With r²SCAN, we obtain for Zr₂ON₂ (No. 1) an energy separation between the two highest valence bands of 0.06 eV.

With r2SCAN+rVV10, we obtain for Rb2PtAs2 (Cmcm) an energy separation between the two highest valence bands of 0.71 eV.